Simulation summary

Q: What does MS0 give for Sc4As3S (space group Cmmm) (remark: doubtful: it includes the strain energy of another functional's geometry)?
A: The formation enthalpy is -1.6 eV/atom.

Q: What does r²SCAN+rVV10 give for ordered Hg0.25Zn0.75Se0.75Te0.25 (space group P3m1)?
A: The formation enthalpy is -0.6 eV/atom.

Task: estimate the PET-MAD-S 1.6 (machine-learned potential) result for IrSiTe (space group P21/c).
Answer: formation enthalpy -0.6 eV/atom

Task: estimate the LDA result for BaSeS (space group Cmcm).
Answer: formation enthalpy -1.6 eV/atom